{"compound": "strontium tin oxide SrSnO3", "space_group": "C222_1", "system": "neutral O monovacancy (VO) (site 3 of 4), 40 atoms per supercell, pure elements as reference", "method": "DFT-PBEsol", "formation enthalpy [eV]": 3.75}
{"compound": "ordered ZnSe0.25Te0.75", "space_group": "Pmm2", "system": "neutral Te monovacancy (VTe) (site 1 of 2), 32 atoms per supercell, pure elements as reference", "method": "WC", "remark": "doubtful: it includes the strain energy of another functional's geometry", "formation enthalpy [eV]": 3.23}
{"compound": "indium gallium aluminum arsenide InGa5AlAs7", "space_group": "R3m", "system": "neutral As monovacancy (VAs) (site 1 of 7), 42 atoms per supercell, pure elements as reference", "method": "PET-OMat-S (machine-learned potential)", "remark": "doubtful: the cells may differ in a second way, such as a distortion that only some of them made, so their differences needn't come from the stated change", "formation enthalpy [eV]": 2.88}
{"compound": "P", "space_group": "Amm2", "system": "neutral single vacancy (VP) (site 4 of 4), 24 atoms per supercell, pure elements as reference", "method": "SevenNet-l3i5+D3(BJ) (machine-learned potential)", "remark": "doubtful: it relaxed to a cell whose proportions differ from the given one's by over 8%", "formation enthalpy [eV]": 1.28}
{"compound": "ordered PbS0.5Se0.25Te0.25", "space_group": "Pm", "system": "neutral S monovacancy (VS) (site 1 of 2), 32 atoms per supercell, pure elements as reference", "method": "vdW-DF-C09", "remark": "doubtful: it includes the strain energy of another functional's geometry", "formation enthalpy [eV]": 2.91}
{"compound": "Y-Zn compound Y3Zn", "space_group": "P4/mmm", "system": "neutral Y monovacancy (VY) (4-fold site), 32-atom simulation cell, Y-rich chemical potentials", "method": "DFT (r2SCAN)", "formation enthalpy [eV]": 2.13}
{"compound": "CuI2O6", "space_group": "P2_1/m", "system": "neutral interstitial Cu (Cu_{i}), 36 atoms per supercell, pure elements as reference", "method": "r2SCAN+rVV10", "formation enthalpy [eV]": 0.83}
{"compound": "Ga6P5Sb", "space_group": "P3m1", "system": "neutral Sb vacancy, 48-atom cell, from the pure elements", "method": "DFT-PBEsol", "remark": "doubtful", "formation enthalpy [eV]": 1.21}
{"compound": "Na2TlBiI6", "space_group": "R3", "system": "neutral Na vacancy (site 2 of 2), 30-atom cell, from the pure elements", "method": "r2SCAN+D3(BJ)", "remark": "doubtful: it includes the strain energy of another functional's geometry", "formation enthalpy [eV]": 3.65}
{"compound": "hafnium tantalum germanide Hf2TaGe2", "space_group": "P4/mbm", "system": "neutral Ge monovacancy (VGe), 30 atoms per supercell, pure elements as reference", "method": "SevenNet-0 (machine-learned potential)", "formation enthalpy [eV]": 2.42}
{"compound": "Zr2Ti6Si7Ge", "space_group": "Cm", "system": "neutral Ti vacancy (site 4 of 5), 32-atom cell, from the pure elements", "method": "DFT (LDA)", "remark": "doubtful: it includes the strain energy of another functional's geometry", "formation enthalpy [eV]": 3.55}
{"compound": "TiPtAuCu", "space_group": "I-4m2", "system": "neutral Cu-on-Ti antisite, 32-atom cell, from the pure elements", "method": "PET-OMat-S (machine-learned potential)", "formation enthalpy [eV]": 1.38}
{"compound": "HfTiBr6", "space_group": "P-31m", "system": "neutral Hf interstitial, 24-atom cell, from the pure elements", "method": "r2SCAN+D3(BJ)", "remark": "doubtful: the reference from which the result counts may be unsound", "formation enthalpy [eV]": 1.53}
{"compound": "Ru-Ni-Al compound Ru3NiAl6", "space_group": "Amm2", "system": "neutral Al monovacancy (VAl) (site 1 of 6), 30 atoms per supercell, pure elements as reference", "method": "DFT (r2SCAN)", "formation enthalpy [eV]": 3.47}
{"compound": "rubidium sodium thorium oxide Rb2Na2ThO4", "space_group": "C2/m", "system": "neutral H at an interstitial site (H_{i}), 27 atoms per supercell, pure elements as reference", "method": "DFT (r2SCAN)", "formation enthalpy [eV]": 0.92}
{"compound": "cesium rubidium telluride CsRbTe", "space_group": "P4/nmm", "system": "neutral Rb on the Cs site (RbCs), 24 atoms per supercell, pure elements as reference", "method": "DFT-PBEsol", "formation enthalpy [eV]": 0.10}
{"compound": "Ca-Pd compound CaPd7", "space_group": "Fm-3m", "system": "neutral Pd monovacancy (VPd) (next to 2 Ca and 10 Pd), 32-atom simulation cell, Pd-rich chemical potentials", "method": "BEEF-vdW", "remark": "doubtful", "formation enthalpy [eV]": 1.00}
{"compound": "Cs2BeO2", "space_group": "C2/m", "system": "neutral Cs vacancy (5-fold site), 30-atom cell, from the pure elements", "method": "DFT-PBEsol", "formation enthalpy [eV]": 2.83}
{"compound": "Ta-Pd-Cu compound TaPdCu4", "space_group": "F-43m", "system": "neutral Cu monovacancy (VCu), 24 atoms per supercell, pure elements as reference", "method": "DFT-PBEsol", "formation enthalpy [eV]": 1.00}
{"compound": "Ti2WAl", "space_group": "P4/mmm", "system": "neutral Al vacancy, 32-atom cell, from the pure elements", "method": "PET-OMat-S (machine-learned potential)", "formation enthalpy [eV]": 2.62}
{"compound": "Fe-Pt-Ga compound FePt9Ga2", "space_group": "P4/mmm", "system": "neutral Ga on the Pt site (GaPt) (site 3 of 4), 48 atoms per supercell, pure elements as reference", "method": "r2SCAN+rVV10", "remark": "not the ground state; doubtful: it includes the strain energy of another functional's geometry", "formation enthalpy [eV]": -0.82}
{"compound": "gold gallium tin antimonide Au7GaSn2Sb2", "space_group": "I4/mmm", "system": "neutral Au monovacancy (VAu) (10-fold site), 24 atoms per supercell, pure elements as reference", "method": "DFT-PBEsol", "formation enthalpy [eV]": 0.18}
{"compound": "ordered Si0.5Ge0.25Sn0.25", "space_group": "P3m1", "system": "neutral Ge monovacancy (VGe) (next to 1 Si and 3 Sn), 36 atoms per supercell, pure elements as reference", "method": "DFT (LDA)", "remark": "doubtful: it includes the strain energy of another functional's geometry", "formation enthalpy [eV]": 1.37}
{"compound": "Mg3Zr", "space_group": "P4/mmm", "system": "neutral Zr vacancy, 48-atom cell, Zr-rich", "method": "DFT (LDA)", "remark": "doubtful: it includes the strain energy of another functional's geometry", "formation enthalpy [eV]": 2.00}